DFT results

Ge(100)-p(2×2) (clean, buckled dimers), C atom (in C4H13N2Si; bonded to 3 H and N; one of 4 alike) of the adsorbed product of the step SiH(NMe2)3 → SiH(NMe2)2* + NMe2*, coverage 0.78 × 10¹⁴ cm⁻² by r2SCAN on r2SCAN+rVV10 geometries (remark: the product may have lower forms) -> Q_Bader of C (ground state) 0.34 e, q_Bader(C) with the core hole (hole charge included) -0.81 e, change in adsorbate Bader electron population from the ground state to the core-hole state (overestimates electron transfer) 0.28, spread of the C 1s initial-state shifts across like atoms (highest minus lowest) 0.26 eV
GaAl7N8 in Cm, Ir on Al's site, an ordered alloy, on the 4b site with 4 N neighbours at a mean 1.89 Å by HSE06 -> r_min(Ir–N), charge state q = +2 1.91 Å, iridium displacement from the lattice site in the +2 charge state 0.16 Å, r_min(Ir–N), charge state q = +1 1.97 Å, iridium displacement from the lattice site in the +1 charge state 0.19 Å, r_min(Ir–N), charge state q = 0 2.04 Å, iridium displacement from the lattice site in the 0 charge state 0.13 Å
Ir(111) with no preadsorbed species, band of the symmetric Ru-C stretch of CH bonded to two C and Ru (one mode per cell) at the reacting site after the step Ru(EtCp)2 → C14H17Ru* + H* (Ru(EtCp)2 dissociates at a C-H bond of an ethyl's CH3), 1.0 nm² supercell by PBEsol (remark: the product may have lower forms) -> average bond length for the stretching mode 2.164 Å
intermediate 1 for uncatalysed aqueous hydrolysis of the Si-N bond in Si(OH)₃-NHSiH₃ (Si₃N₄ model cluster), 4 further explicit waters, in pure water, associative path; at this point: adduct by B3LYP-D4/C-PCM -> d(Si–N) for the bond to the leaving group 1.974 Å
gaseous RhCl2F4 by ωB97M-V//ωB97X-D3(BJ) (remark: a species has a lower, rearranged form) -> ground-state spin degeneracy 2S+1 4
reaction Ir(C2H4)2(Cp)* → Ir(C2H4)(Cp)* + C2H4* on Si-terminated IrSi(011) (axes b < a < c) by RPBE//rev-vdW-DF2 (remark: the saddle has no imaginary mode on a rigid slab; the reactant is unbound in this method, so this means little) -> intrinsic activation energy of the surface step, from the adsorbed reactant 0.45 eV
[Sb(H₂PO₄)₂(OH)(H₂O)]⁰(aq), seesaw, singlet, ligand bound by 2 phosphoryl O, protonated at phosphoryl O ×4; ligand, in any protonation state: phosphate by ωB97M-V/SMD//B3LYP-D4 with 12 explicit outer waters -> sum of IAO charges on the outer-shell water molecules 0.19 e
monoclinic ZrO₂ in P2₁/c, No. 14, substitutional Ti on the Zr site, net magnetization 1 μB (q = -1), 2 μB (q = -2) by r2SCAN (remark: one charge would lose its carrier to a band; from an extrapolated curve; such values missed their lab check) -> Franck–Condon energy EFC in final charge state -2, from the ground-state geometry of initial charge state -1 0.47 eV, Huang–Rhys factor S for relaxation in charge state -2 from the geometry of charge state -1 8.0
CdTe, substitutional Ge on the Te site by r2SCAN+rVV10 with HSE06 band edges (remark: spin-orbit coupling matters here, and is left out; may be too deep) -> transition level (2+/0) above Ev 0.30 eV, transition level (2+/0) below Ec 1.27 eV
corundum (Al₂O₃), C–C defect pair (C_Al–C_O), charge 0, spin 1/2, about C1 symmetry, nucleus: O with 1 C at 1.37 Å and 3 Al at 2.00 to 2.16 Å, 2.36 Å from the atom with the most spin by r2SCAN on HSE06 geometries -> ¹⁷O quadrupole coupling constant -8.62 MHz, integrated spin magnetization in the atom's Voronoi volume 0.030 electrons
clean GaP(110) surface, etch step *GaBr2 + Br2(g) → *GaBr2-Br + Br (on 1 P), where Br is shared with Ga (Br2 splitting its Br-Br bond; once the site has reacted with 2 Br2), 1.25 nm² supercell by r2SCAN+rVV10 (remark: its k-points omit Γ, so the gap may be too wide) -> calculated thin-slab energy gap before the reaction step, taking surface states into account 1.77 eV, calculated thin-slab band gap including surface states with the products adsorbed 1.86 eV
Ru(0001), with a full layer of H in fcc hollows, C atom (bonded to 3 H and N; one of 2 alike) of intact adsorbed SiH3(NMe2), coverage 0.99 per nm² by r2SCAN ΔSCF on r2SCAN+rVV10 geometries (remark: its lab check passed, but had no case like this) -> C 1s core-level binding energy (CLBE, Fermi-level reference, aligned to one measured peak) 285.64 eV